Simulation summary

formula & space group & case & functional & remark & result \\
\hline
Ti$_{2}$Sr$_{2}$Sb$_{2}$OF$_{2}$ & I4/mmm & - & rev-vdW-DF2 & - & DOS within ~0.4 eV of E$_{F}$ 0.355 states/eV per atom \\
orthorhombic Co$_{2}$Si & - & germanium substitutional on cobalt (site 1 of 2), 1 in 16 & HISS & - & DOS within ~0.4 eV of E$_{F}$ 0.182 states/eV per atom; spin polarization around the Fermi energy 18.26 %; total magnetic moment per cell 15.02 μ_B; maximum atom-resolved spin moment 1.632 μ_B \\
Al$_{3}$AuLa$_{3}$Si$_{2}$ & P31m & neutral aluminum-site vacancy, 27-atom cell & DFT (PBEsol) & - & DOS within ~0.4 eV of E$_{F}$ 0.474 states/eV per atom \\
Sc6SnSe5 & C2/m & Al substituting for Sc (site 1 of 2), 1 in 24 & DFT (PBEsol) & - & DOS within ~0.4 eV of E$_{F}$ 0.493 states/eV per atom \\
Al$_{2}$GaFe$_{5}$ & I4/mmm & neutral aluminum on the gallium site, 32-atom cell & HSE06 hybrid DFT & - & DOS within ~0.4 eV of E$_{F}$ 0.327 states/eV per atom; spin polarization around the Fermi energy -28.69 %; total magnetic moment per cell 49.63 μ_B; maximum atom-resolved spin moment 2.791 μ_B \\
YPd2Al & P63/mmc & neutral Al-on-Y antisite, 32-atom cell & HSE06 hybrid DFT & - & DOS within ~0.4 eV of E$_{F}$ 0.436 states/eV per atom \\
PbSn$_{3}$Cu$_{2}$ & Pn-3m & - & r2SCAN meta-GGA & doubtful & DOS within ~0.4 eV of E$_{F}$ 0.511 states/eV per atom; excess enthalpy over a mechanical mixture of Fm-3m CuSn$_{2}$ and Fm-3m CuPb$_{2}$ 14.34 meV atom⁻¹ \\
Pt$_{3}$HfSe$_{5}$Te$_{3}$ & P3m1 & arsenic substitutional on tellurium (site 2 of 3), 1 in 9 & HISS & - & DOS within ~0.4 eV of E$_{F}$ 0.099 states/eV per atom \\